r²SCAN run on Ba3GeO(01-15) slab (space group #148) finished: electron work function = 2.43 eV
r²SCAN run on Au3Y(101) slab (space group #139) finished: electron work function = 4.65 eV
r²SCAN run on Ga2Al7 (space group Immm), (100) surface finished: electron work function = 4.18 eV
r2SCAN+rVV10 run on GeTe3(21-30) slab (space group #164) finished: electron work function = 4.78 eV
PBEsol run on ZnHf(310) slab (space group #221) finished: electron work function = 4.04 eV
r2SCAN+rVV10 run on Sn4Sc18N17(0001) slab (space group #164) finished: electron work function = 3.78 eV
PBEsol run on ordered Ta1.5Nb0.5Si(113) slab (space group #65) finished: electron work function = 4.42 eV
r²SCAN run on BaLaPd4GeSi3 (space group P4/mmm), (001) surface finished: electron work function = 1.46 eV
r²SCAN run on Zn3Au(211) slab (space group #223) finished: electron work function = 4.21 eV
r²SCAN run on Pt2Al (space group Pnma), (001) surface finished: electron work function = 4.83 eV
r2SCAN+rVV10 run on RhIn2Sn (space group P42/mnm), (101) surface finished: electron work function = 4.40 eV
r2SCAN+rVV10 run on Ni3Th(01-15) slab (space group #166), spin-restricted finished: electron work function = 3.32 eV
r²SCAN run on Ga2Rh3Ca(10-10) slab (space group #191) finished: electron work function = 2.84 eV
r²SCAN run on Pd4Mg(131) slab (space group #65) finished: electron work function = 4.60 eV
r²SCAN run on Pt5Si3(100) slab (space group #55) finished: electron work function = 4.94 eV
r²SCAN run on ordered Hf0.5Ti0.5C(10-14) slab (space group #166) finished: electron work function = 4.35 eV
r²SCAN run on BeW3B3(114) slab (space group #63) finished: electron work function = 4.59 eV
r²SCAN run on IrScLaSrSiO3(001) slab (space group #129) finished: electron work function = 1.21 eV
r²SCAN run on Ga8Pt3Tm3(110) slab (space group #71) finished: electron work function = 3.72 eV
r²SCAN run on Pt2RbGe2(001) slab (space group #69) finished: electron work function = 1.22 eV
r²SCAN run on Al3Co4Ta(114) slab (space group #139) finished: electron work function = 4.73 eV
r2SCAN+rVV10 run on Mg2In3 (space group Cmmm), (010) surface finished: electron work function = 4.33 eV
r²SCAN run on ZrSn2 (space group P6222), (22-43) surface finished: electron work function = 4.02 eV
r2SCAN+rVV10 run on PtSrBa(0001) slab (space group #166), same facet, different termination finished: electron work function = 2.85 eV
r²SCAN run on PbPd2Sm(110) slab (space group #225) finished: electron work function = 3.33 eV
r²SCAN run on MgZrRu2 (space group Fm-3m), (110) surface finished: electron work function = 4.29 eV
r²SCAN run on PtNb(001) slab (space group #129) finished: electron work function = 4.42 eV
r²SCAN run on Sn4RhSm4(101) slab (space group #62) finished: electron work function = 3.81 eV
r²SCAN run on Zr3As2 (space group Pnma), (100) surface finished: electron work function = 3.81 eV
r²SCAN run on TaSi2AsP3(100) slab (space group #62) finished: electron work function = 5.35 eV
r²SCAN run on AlLaSi2(0001) slab (space group #164) finished: electron work function = 4.31 eV
r²SCAN run on Pd2BiTe2(0001) slab (space group #194) finished: electron work function = 5.03 eV